{"compound": "Ta(110) + 6.5 O/nm² (adsorbed on the bare surface)", "system": "0.92 nm² surface cell", "method": "r2SCAN+rVV10", "remark": "from a provisional projection", "mean ICOHP for O-Ta pairs where the added O binds to 3 Ta [eV]": -4.78, "average O–Ta ICOBI of added O atoms coordinated to 3 Ta": 0.58}